Formula, Space group, Method, Shortest Mo nearest-neighbour distance [angstrom], Longest center-to-vertex distance in the Mo coordination polyhedron [angstrom]
Ti2MoIrSi4, Pm, DFT-PBE, 2.498, 2.616
Cd₂SiMoO₇, Cm, DFT-PBEsol, 1.774, 1.829
ordered MoSe₀.₇₅Te₁.₂₅, Pm, rev-vdW-DF2, 2.544, 2.729
MoCr3O8, P2/m, DFT-PBEsol, 1.899, 1.998
WMoSSe3, Cm, PBE+D3(BJ), 2.411, 2.538
TiMo₃C₄, C2/m, DFT-PBEsol, 2.124, 2.190
Co2WMoO8, P2, DFT-PBE, 1.802, 2.162
ordered W₀.₆Mo₀.₄, C2/m, DFT-PBE, 2.749, 2.752
VMo₃C₂, Pc, DFT-PBEsol, 2.075, 2.123
ordered TaW₀.₂₅Mo₀.₇₅N₂, C2/m, DFT-r2SCAN, 2.205, 2.222
ordered TiW₀.₅Mo₀.₅Si₂, Pm, DFT-PBE, 2.548, 2.612
MoP2, C2/m, DFT-PBE, 2.479, 3.167